According to SG4, W3Si2Ge4 (C2) has a mean atomic volume of 14 Å³ per atom.
According to r²SCAN, trigonal RuInCsH6 (P312) has a mean atomic volume of 15 Å³ per atom.